DFT results

Formula	Space group	Case	Theory	Remark	Result
Ba₃Cr₂S₆	No. 167	neutral vacant Ba site, 44 atoms per supercell	DD-RSH-CAM	not the ground state	calculated widest gap near the Fermi level 1.886 eV; net spin moment of the cell 22 μB; largest spin moment on one atom 3.237 μB
Sc₃AgAl₃Ge₂	No. 157	neutral Sc-on-Al antisite defect, 27 atoms per supercell	DFT (LDA)	-	density of states within about 0.4 eV of the Fermi level 0.593 states/eV per atom
VW₂Si₆	No. 21	-	HISS	-	calculated band gap 0.00 eV
Cs₂TeI₄	No. 139	-	hybrid DFT (HSE06)	-	calculated smallest direct gap 2.521 eV; hole mass (harmonic mean over directions) 4.829 m_e
FeCoPd₂P₂	No. 115	Li at the Pd position, 1 of 8 replaced	r2SCAN-L	doubtful: it includes the strain energy of another functional's geometry	substitution energy -0.63 eV
WCoGe	No. 62	-	DFT (r2SCAN)	-	energy of formation 0.09 eV/atom
Ta₄Mo₂Zn₃Ga	No. 38	-	AM05	doubtful: it includes the strain energy of another functional's geometry	energy of formation -0.01 eV/atom
Ba2Ga3Si	Fmmm	neutral Ga-on-Si antisite, 24-atom cell	vdW-DF	-	density of states within about 0.4 eV of the Fermi level 0.505 states/eV per atom
Ra₂TlTaO₆	No. 225	-	DFT-PBEsol	-	volume 15.2 Å³/atom
Y₂PdAuAl₄	No. 38	neutral Y-on-Al antisite defect (5-fold site), 32-atom supercell, referenced to the pure elements	DFT-PBEsol	-	defect formation energy 1.64 eV
CaCu₂GeSe₄(100) surface	No. 121	slab thickness = 15.2 Å	hybrid DFT (HSE06)	-	calculated band gap 1.82 eV
Cs₂IBr₃F₂	No. 107	-	mTASK	-	mean electron mass 0.73 m_e
Lu₅Tl₃	No. 193	neutral Tl-on-Lu antisite defect (8-fold site), Tl-rich limit, 32-atom supercell	DFT-PBEsol	-	defect formation energy 0.45 eV
Sr₂CuGe₂O₇(100) surface	No. 113	slab thickness = 12.4 Å	SOGGA	doubtful: the run may have ended in a false, metastable or unconverged electronic or spin state	largest spin moment on one atom 0.465 μB
V12Pt3As	Pmmm	-	vdW-DF3-opt1	doubtful: the average over energy may be far from the value at the Fermi level itself, and can even change the other way	density of states within about 0.4 eV of the Fermi level 1.150 states/eV per atom
CoNiCu₂(112̄0) surface	No. 166	slab thickness = 3.7 Å	DFT-PBEsol	-	surface energy 2.36 J/m2
Cd5STe3Se	Cm	-	DFT (r2SCAN)	-	density 6.819 g/cm³; mean distance to the nearest neighbour 2.803 Å; lattice constant a 13.14 Å; lattice constant b 5.902 Å; lattice constant c 9.325 Å; β of the conventional cell 134.7 °
ordered Hf₀.₈Zr₀.₂Co	No. 123	-	DFT-PBEsol	-	largest spin moment on one atom 0.802 μB
ScV4Ru5	P4/mmm	-	hybrid DFT (HSE06)	-	calculated band gap 0.00 eV
AgGa₃Al	No. 186	neutral Ga-on-Ag antisite defect, 40 atoms per supercell	DFT-PBEsol	doubtful	density of states within about 0.4 eV of the Fermi level 0.333 states/eV per atom
Ta3W2C5	Immm	-	DFT-PBEsol	-	volume 10.6 Å³/atom
Nb₆MoRu	No. 139	Au at the Ru position, 1 of 4 replaced	hybrid DFT (HSE06)	-	density of states within about 0.4 eV of the Fermi level 0.570 states/eV per atom
Nb₂VMo(110) surface	No. 225	slab thickness = 11.2 Å	DFT (r2SCAN)	-	mean distance to the nearest neighbour 2.703 Å; distance between the film's outermost nuclei 8.936 Å; shortest distance between two atoms 2.671 Å
Cu₇In₆(101̄1) surface	No. 166	slab thickness = 13.3 Å	HSEsol	-	density of states within about 0.2 eV of the Fermi level 0.239 states/eV per atom